r²SCAN-L gives a tungsten dopant on a niobium site (W_{Nb}) in Bi1 Nb2 Pd9 in No. 123 (1/4 substitution) a density of states within about 0.4 eV of the Fermi level of 0.812 states/eV per atom.
OFR2 predicts that Mo1 N2 Ti3 in No. 12 has a density of states within about 0.4 eV of the Fermi level of 0.587 states/eV per atom.
PBEsol gives a tellurium dopant on a selenium site (Te_{Se}) in Co2 Rb1 Se2 in No. 139 (1/10 substitution) a density of states within about 0.4 eV of the Fermi level of 0.853 states/eV per atom, a spin polarisation near the Fermi level of 22.19 %, a net spin moment of the cell of 8.947 μB and a largest spin moment on one atom of 0.829 μB.
PBEsol gives a cobalt dopant on an iron site (Co_{Fe}) (site 3 of 3) in Fe3 Ni4 Pd1 in No. 51 (1/12 substitution) a density of states within about 0.4 eV of the Fermi level of 0.876 states/eV per atom, a spin polarisation near the Fermi level of -51.58 %, a net spin moment of the cell of 42.95 μB and a largest spin moment on one atom of 2.842 μB.
PBEsol gives a germanium dopant on a thallium site (Ge_{Tl}) in Co1 F6 Tl1 in No. 148 (1/4 substitution) a density of states within about 0.4 eV of the Fermi level of 0.451 states/eV per atom, a spin polarisation near the Fermi level of -91.09 %, a net spin moment of the cell of 15 μB and a largest spin moment on one atom of 3.014 μB.
HSE06 gives a neutral missing strontium atom (v_{Sr}) in Co1 Si1 Sr1 in No. 129 (24-site supercell) a density of states within about 0.4 eV of the Fermi level of 0.424 states/eV per atom.
TM predicts that a neutral missing gallium atom (v_{Ga}) (site 3 of 3) in Ga4 Ir1 Pd3 Y2 in No. 115 (30-site supercell) has a density of states within about 0.4 eV of the Fermi level of 0.543 states/eV per atom.
r2SCAN predicts that Ni1 Y8 in No. 189 has a density of states within about 0.4 eV of the Fermi level of 1.148 states/eV per atom.
PBEsol predicts that Ta substituting for V in V2GaC in P63/mmc (25% Ta) has a density of states within about 0.4 eV of the Fermi level of 0.532 states/eV per atom.
PBEsol predicts that Zr substituting for Sr in Ba4SrCa3 in P4/mmm (1 in 4) has a density of states within about 0.4 eV of the Fermi level of 1.561 states/eV per atom.
HSE06 gives an indium dopant on a gallium site (In_{Ga}) in Al1 Ga2 Ir3 in No. 123 (1/8 substitution) (remark: doubtful: the average over energy may be far from the value at the Fermi level itself, and can even change the other way) a density of states within about 0.4 eV of the Fermi level of 0.195 states/eV per atom.
r2SCAN predicts that a phosphorus dopant on a carbon site (P_{C}) (site 1 of 3) in C1 Hf1 N1 Zr1 in No. 156 (doped with 16.7% phosphorus) has a density of states within about 0.4 eV of the Fermi level of 0.241 states/eV per atom.
LDA gives a thallium dopant on a tin site (Tl_{Sn}) (next to 2 Ge, 1 Si and 1 Sn) in Ge3 Si2 Sn3 in No. 6 (1/12 substitution) a density of states within about 0.4 eV of the Fermi level of 0.147 states/eV per atom.
PBEsol gives a neutral C interstitial in MgWRh6 in P4/mmm (32-atom cell) a density of states within about 0.4 eV of the Fermi level of 0.721 states/eV per atom.
r²SCAN+D3(BJ)-ATM predicts that Cu4In in C2/c has a density of states within about 0.4 eV of the Fermi level of 0.284 states/eV per atom.
MGGAC gives Ni1 Si4 Ti2 Zr1 in No. 6 a density of states within about 0.4 eV of the Fermi level of 0.534 states/eV per atom.